Computed values

Q: What does r2SCAN give for Ga7Al9SiAs15 in R3m?
A: The shear modulus is 39 GPa and the Young's modulus is 99 GPa.

Task: estimate the r2SCAN+U result for CuBeO$_{2}$ in P4$_{2}$/mmc.
Answer: shear modulus 68 GPa and Young's modulus 182 GPa